{"compound": "cubic CrMoV2", "space_group": "Fm-3m", "system": "manganese replacing molybdenum, 1 in 8", "method": "DFT-HSE06", "density of states N(E) averaged over approximately EF ± 0.4 eV [states/eV per atom]": 0.687}
{"compound": "Ca2NiZn7", "space_group": "C222", "system": "Ag substituting for Zn (site 2 of 5), 1 in 21", "method": "HISS", "remark": "doubtful", "density of states N(E) averaged over approximately EF ± 0.4 eV [states/eV per atom]": 0.341}